Simulation summary

- SnTeHBr [R3m, rhombohedral]: r²SCAN+D3(BJ)-ATM+SOC enthalpy of formation -0.02 eV/atom
- SnNi4Lu [Cmmm, orthorhombic]: WC enthalpy of formation -0.33 eV/atom
- GaCuBaGe2 [I-4m2, tetragonal]: PET-MAD-S 1.6 (machine-learned potential) enthalpy of formation -0.41 eV/atom
- SnNbSSe3 [P3m1, trigonal]: r²SCAN+D3(BJ) enthalpy of formation -0.71 eV/atom
- SnCu2Sb [R-3m, rhombohedral]: DFT-LDA (remark: doubtful: it includes the strain energy of another functional's geometry) enthalpy of formation 0.27 eV/atom
- Ga2InSr6Si3 [C2, monoclinic]: GGA-PBEsol enthalpy of formation -0.47 eV/atom
- K2ThPbSeS3 [Pm]: HSE enthalpy of formation -1.53 eV/atom
- Nb4Ta3TiSi4 [C2/m]: GGA-PBEsol enthalpy of formation -0.54 eV/atom
- ordered In0.25Al0.75 [Cmmm, orthorhombic]: HSE enthalpy of formation 0.16 eV/atom
- IrV5 [Cmmm, orthorhombic]: SevenNet-l3i5 (machine-learned potential) enthalpy of formation -0.23 eV/atom
- Na2LaInTe4 [P2/m]: GGA-PBEsol enthalpy of formation -0.90 eV/atom
- CuNbTi [P4/nmm, tetragonal]: GGA-PBEsol enthalpy of formation -0.09 eV/atom
- MgTlP [P4/nmm]: PET-OMAD-S (machine-learned potential) enthalpy of formation -0.29 eV/atom
- RhF3 [R-3c, rhombohedral]: GGA-PBEsol enthalpy of formation -1.53 eV/atom [experiment: formation enthalpy -143.6 kcal/mol (298 K)]
- ordered Si1.5Sn0.5O3 [R-3m, rhombohedral]: GGA-PBEsol enthalpy of formation -1.54 eV/atom
- Cu2Rb3I5 [Immm, orthorhombic]: r²SCAN+rVV10 enthalpy of formation -1.26 eV/atom
- Ti2PtNiAl2 [P-6m2]: RPA@r²SCAN enthalpy of formation -0.69 eV/atom
- Hf2Mg3 [R-3m, rhombohedral]: TM enthalpy of formation 0.04 eV/atom
- AlGa4As4N [P1, triclinic]: PET-OMat-S+D3(BJ) (machine-learned potential) enthalpy of formation -0.34 eV/atom
- zircon-type LuVO4 [I41/amd]: r²SCAN enthalpy of formation -3.25 eV/atom
- Tl2AlZn3Y3La3 [Imm2, orthorhombic]: TM (remark: doubtful: it includes the strain energy of another functional's geometry) enthalpy of formation -0.35 eV/atom
- C3Si4Ge7 [R3m, rhombohedral]: PET-MAD-S 1.6 (machine-learned potential) enthalpy of formation 0.45 eV/atom
- Ge9Si5 [R3m, rhombohedral]: PET-OMAD-S (machine-learned potential) enthalpy of formation 0.01 eV/atom
- V4CoTiHf2Ge4 [Amm2, orthorhombic]: DFT-LDA (remark: doubtful: it includes the strain energy of another functional's geometry) enthalpy of formation -0.43 eV/atom